Calculated properties

Mo₆CuZn₃N₂ (space group No. 155), neutral nitrogen vacancy by r²SCAN => total magnetic moment change ΔM upon vacancy formation 0.00 Bohr magnetons
Gd₈Si₄O₁₉ (space group No. 1), neutral silicon vacancy by r²SCAN => total magnetic moment change ΔM upon vacancy formation 0.00 Bohr magnetons
Pd₉Zn₃B (space group No. 164), neutral zinc vacancy by r²SCAN => total magnetic moment change ΔM upon vacancy formation 0.00 Bohr magnetons
magnesium aluminium oxide spinel, neutral oxygen vacancy by HSE06 => total magnetic moment change ΔM upon vacancy formation 0.00 Bohr magnetons
Tl₄Y₇UCl₂₈ (space group No. 1), neutral chlorine vacancy by r²SCAN+rVV10 => total magnetic moment change ΔM upon vacancy formation -7 Bohr magnetons
Li₃BiMg₂O₆ (space group No. 12), neutral oxygen vacancy by r²SCAN+rVV10 => total magnetic moment change ΔM upon vacancy formation 0.00 Bohr magnetons
Y2AuIn (space group Fm-3m), neutral In vacancy by r²SCAN => total magnetic moment change ΔM upon vacancy formation 0.00 Bohr magnetons
CaIn2O4 (space group Fd-3m), neutral O vacancy by r²SCAN => total magnetic moment change ΔM upon vacancy formation 0.00 Bohr magnetons
NaCa2Mn2(AsO4)3 (space group I41/acd), neutral O vacancy by r²SCAN+U => total magnetic moment change ΔM upon vacancy formation 0.00 Bohr magnetons
Zn₆Sc₅N₉ (space group No. 166), neutral nitrogen vacancy by LDA => total magnetic moment change ΔM upon vacancy formation 0.00 Bohr magnetons
wurtzite-derived Zn₃MoN₄, neutral nitrogen vacancy by r²SCAN => total magnetic moment change ΔM upon vacancy formation 1 Bohr magnetons
AgIn₃Se₅ (space group No. 8), neutral silver vacancy by r²SCAN+rVV10 => total magnetic moment change ΔM upon vacancy formation 0.00 Bohr magnetons
Sc2ZrN2 (space group R-3m), neutral N vacancy by r²SCAN+rVV10 => total magnetic moment change ΔM upon vacancy formation 1.63 Bohr magnetons
Ag₃Nb₄O₁₂ (space group No. 146), neutral oxygen vacancy by r²SCAN => total magnetic moment change ΔM upon vacancy formation -2.43 Bohr magnetons
Li23Zr12N23 (space group R3), neutral N vacancy by r²SCAN => total magnetic moment change ΔM upon vacancy formation 1 Bohr magnetons
Si₉O₄N₆ (space group No. 8), neutral nitrogen vacancy by r²SCAN (remark: unsure) => total magnetic moment change ΔM upon vacancy formation 0.00 Bohr magnetons